First-principles data

compound; space group; system; theory; mean nearest-neighbour distance [angstrom]; extent of the slab's atomic coordinates along the surface normal [angstrom]; shortest interatomic distance d_min [angstrom]
NiCu4(10-11); R-3m; 6.5 Å thick film; PBEsol; 2.433; 5.732; 2.397